Computed values

Formula, Space group, System, Functional, Result
In4SnO8, C2/m, -0.8% uniaxial strain along [001], DD-RSH-CAM, calculated smallest direct gap 4.122 eV
LiLaScCd, F-43m, -, HSE03, lowest optical phonon at the zone centre (negative if imaginary) 103.8 cm⁻¹
TaV2N, C2/m, -, DFT (r2SCAN), phonon-limited resistivity at 300 K 23.9 μΩ cm
RbCsMgBr4, I4mm, -, DFT (r2SCAN), volume 35.8 Å³/atom
InAl4P5, I-4, -, DFT-PBEsol, static dielectric constant 11.1
Rb2AuCuSe2, C2/m, -1% uniaxial strain along [100], hybrid DFT (HSE06), calculated smallest direct gap 2.396 eV
Li2RhO2F, P-3m1, -, DFT (r2SCAN), volume 9.1 Å³/atom
SrPb2Bi, P4/mmm, -1.6% biaxial strain in the (110) plane, LDA (VWN), density of states within about 0.2 eV of the Fermi level 0.571 states/eV per atom; mean Fermi velocity 6.147 10⁵ m/s